Formula & Case & Method & Remark & Result \\
\hline
bare Ti(0001) & ordered monolayer of the carboxylic acid C9H18O2 (R-COOH → RCOO* + ½ H2, R = octyl), 5.39 molecules per nm², 2 per cell & r2SCAN+rVV10 on rev-vdW-DF2 geometries & this kind of calculation missed its lab check; r2SCAN+rVV10's magnetism here may be an artefact; such changes were mostly too negative; a carboxylate has bent over, and binds through its carbon too; without spin, though the layer may be magnetic & change in work function on coating -1.65 eV \\
bare MgO(100) surface & ordered monolayer of the thiol C18H38S (R-SH → RS* + H*, R = octadecyl, H* on a surface anion), 4.55 molecules per nm², 2 per cell & r2SCAN+rVV10 on rev-vdW-DF2 geometries & this kind of calculation missed its lab check; such changes were mostly too negative; protons moved, so the layer isn't quite the equation's product & change in work function on coating (the step in the vacuum level, with no band bending) 0.66 eV \\
unmodified platinum (111) & ordered monolayer of the phosphonic acid C6H6F9O3P (R-PO(OH)2 → RPO3H* + ½ H2, R = 1H,1H,2H,2H-perfluorohexyl), 3 molecules per nm², 1 per cell & rev-vdW-DF2 & this kind of calculation missed its lab check; such changes were mostly too negative & change in work function on coating -0.15 eV \\
bare CoSi2(111), ending in a Si-Co-Si trilayer & ordered monolayer of the amine C8H19N (R-NH2 → RNH2*, R = octyl), 5.47 molecules per nm², 2 per cell & rev-vdW-DF2 & this kind of calculation missed its lab check; such changes were mostly too negative; not every molecule is bonded to the surface & change in work function on coating -2.66 eV \\
unmodified tantalum (110) & ordered monolayer of the thiol C6HF5S (R-SH → RS* + ½ H2, R = pentafluorophenyl), 3.72 molecules per nm², 2 per cell & optB88-vdW on rev-vdW-DF2 geometries & this kind of calculation missed its lab check; such changes were mostly too negative; noisy by about 0.05 eV; a packing with broken molecules is lower, so the layer may not last & change in work function on coating -0.24 eV \\
bare ZrN(100) surface & ordered monolayer of the carboxylic acid C7H6O2 (R-COOH → RCOO* + ½ H2, R = phenyl), 4.77 molecules per nm², 2 per cell & optB88-vdW on rev-vdW-DF2 geometries & this kind of calculation missed its lab check; such changes were mostly too negative; noisy by about 0.05 eV & change in work function on coating -0.20 eV \\
bare rutile SnO$_{2}$(110) & ordered monolayer of the thiol C7H8S (R-SH → RS* + H*, R = benzyl, H* on a surface anion), 3.11 molecules per nm², 2 per cell & optB88-vdW on rev-vdW-DF2 geometries & this kind of calculation missed its lab check; sensitive to the slab's thickness; such changes were mostly too negative & change in work function on coating (the step in the vacuum level, with no band bending) -1.33 eV \\
OH-terminated α-Al$_{2}$O$_{3}$(0001) with a bridging OH density of 15.3 nm⁻² & ordered monolayer of the aminosilane C16H34F3NSi (O-H* + R-SiMe2(NMe2) → O-SiMe2R* + HNMe2, R = 12,12,12-trifluorododecyl), 2.56 molecules per nm², 2 per cell & rev-vdW-DF2 & this kind of calculation missed its lab check; such changes were mostly too negative & change in work function on coating (the step in the vacuum level, with no band bending) 1.74 eV \\
bare ZnO(10-10) in the wurtzite structure & ordered monolayer of the phosphonic acid C11H23O3P (R-PO(OH)2 → RPO3H* + H*, R = undec-10-enyl, H* on a surface anion), 3.98 molecules per nm², 2 per cell & BEEF-vdW on rev-vdW-DF2 geometries & this kind of calculation missed its lab check; such changes were mostly too negative; a proton has passed between the heads, so the equation gives their average form & change in work function on coating (the step in the vacuum level, with no band bending) 0.23 eV \\
bare TiN(100) surface & ordered monolayer of the alcohol C12H26O (R-OH → RO* + ½ H2, R = dodecyl), 3.74 molecules per nm², 1 per cell & optB88-vdW on rev-vdW-DF2 geometries & this kind of calculation missed its lab check; such changes were mostly too negative; noisy by about 0.05 eV & change in work function on coating 0.03 eV \\
unmodified rhodium (111) & ordered monolayer of the thiol C11H24OS (R-SH → RS* + ½ H2, R = 11-hydroxyundecyl), 4.02 molecules per nm², 1 per cell & optB88-vdW on rev-vdW-DF2 geometries & this kind of calculation missed its lab check; such changes were mostly too negative; noisy by about 0.05 eV & change in work function on coating -2.09 eV \\
bare hexagonal La2O3(0001) & ordered monolayer of C6H6O (R-OH → RO* + H*, R = phenyl, H* on a surface anion), 3.74 molecules per nm², 2 per cell & BEEF-vdW on rev-vdW-DF2 geometries & this kind of calculation missed its lab check; such changes were mostly too negative; includes a rearrangement of the surface & change in work function on coating (the step in the vacuum level, with no band bending) -0.60 eV \\
bare AlN(10-10) surface & ordered monolayer of the thiol C7H8S (R-SH → RS* + H*, R = benzyl, H* on a surface anion), 2.59 molecules per nm², 2 per cell & BEEF-vdW on rev-vdW-DF2 geometries & this kind of calculation missed its lab check; such changes were mostly too negative & change in work function on coating (the step in the vacuum level, with no band bending) -0.82 eV \\
unmodified iridium (111) & ordered monolayer of the carboxylic acid C12H24O3 (R-COOH → RCOO* + ½ H2, R = 11-hydroxyundecyl), 3.93 molecules per nm², 1 per cell & r2SCAN+rVV10 on rev-vdW-DF2 geometries & this kind of calculation missed its lab check; such changes were mostly too negative & change in work function on coating -3.13 eV \\
unmodified copper (110) & ordered monolayer of the carboxylic acid C13H26O2 (R-COOH → RCOO* + ½ H2, R = dodecyl), 5.58 molecules per nm², 1 per cell & rev-vdW-DF2 & this kind of calculation missed its lab check; such changes were mostly too negative; a thicker slab binds a little more weakly & change in work function on coating -0.12 eV \\
Ge(100)-(2×1), with one H on each dimer atom & ordered monolayer of the alkene C8H7F9 (Ge-H* + R-CH=CH2 → Ge-CH2CH2R*, R = 1H,1H,2H,2H-perfluorohexyl), 3.13 molecules per nm², 2 per cell & r2SCAN+rVV10 on rev-vdW-DF2 geometries & this kind of calculation missed its lab check; such changes were mostly too negative & change in work function on coating (the step in the vacuum level, with no band bending) 0.09 eV \\
bare GaN(10-10) surface & ordered monolayer of C6H6O (R-OH → RO* + H*, R = phenyl, H* on a surface anion), 2.43 molecules per nm², 2 per cell & r2SCAN+rVV10 on rev-vdW-DF2 geometries & this kind of calculation missed its lab check; such changes were mostly too negative & change in work function on coating (the step in the vacuum level, with no band bending) -0.83 eV \\
bare rutile GeO$_{2}$(110) & ordered monolayer of the thiol C8H18S (R-SH → RS* + H*, R = octyl, H* on a surface anion), 3.74 molecules per nm², 2 per cell & BEEF-vdW on rev-vdW-DF2 geometries & this kind of calculation missed its lab check; sensitive to the slab's thickness; such changes were mostly too negative & change in work function on coating (the step in the vacuum level, with no band bending) -1.78 eV \\
bare NiAl(110) surface & ordered monolayer of the phosphonic acid C18H39O3P (R-PO(OH)2 → RPO3H* + ½ H2, R = octadecyl), 4.33 molecules per nm², 1 per cell & BEEF-vdW on rev-vdW-DF2 geometries & this kind of calculation missed its lab check; such changes were mostly too negative & change in work function on coating -1.87 eV \\
unmodified aluminum (111) & ordered monolayer of the carboxylic acid C9H18O2 (R-COOH → RCOO* + ½ H2, R = octyl), 4.15 molecules per nm², 2 per cell & r2SCAN+rVV10 on rev-vdW-DF2 geometries & this kind of calculation missed its lab check; such changes were mostly too negative; a thicker slab binds a little more weakly & change in work function on coating -1.79 eV \\
bare rutile TiO$_{2}$(110) & ordered monolayer of the thiol C6H5F9S (R-SH → RS* + H*, R = 1H,1H,2H,2H-perfluorohexyl, H* on a surface anion), 2.09 molecules per nm², 2 per cell & r2SCAN+rVV10 on rev-vdW-DF2 geometries & this kind of calculation missed its lab check; sensitive to the slab's thickness; such changes were mostly too negative & change in work function on coating (the step in the vacuum level, with no band bending) 0.16 eV \\
hexagonal 4H-SiC(0001) with one OH per top-layer Si & ordered monolayer of the aminosilane C15H35NSi (O-H* + R-SiMe2(NMe2) → O-SiMe2R* + HNMe2, R = undecyl), 2.04 molecules per nm², 1 per cell & rev-vdW-DF2 & this kind of calculation missed its lab check; on the hexagonally stacked one of this polytype's two terraces; such changes were mostly too negative; the uncoated slab has two close forms, which differ in work function & change in work function on coating (the step in the vacuum level, with no band bending) 0.03 eV \\
unmodified silver (111) & ordered monolayer of the alkyne C6H10 (R-C≡CH → RCC* + ½ H2, R = butyl), 5.56 molecules per nm², 2 per cell & BEEF-vdW on rev-vdW-DF2 geometries & this kind of calculation missed its lab check; such changes were mostly too negative & change in work function on coating -1.54 eV \\
bare RuAl(110) surface & ordered monolayer of the alcohol C18H38O (R-OH → RO* + ½ H2, R = octadecyl), 5.32 molecules per nm², 2 per cell & rev-vdW-DF2 & this kind of calculation missed its lab check; r2SCAN+rVV10's magnetism here may be an artefact; such changes were mostly too negative & change in work function on coating -2.20 eV \\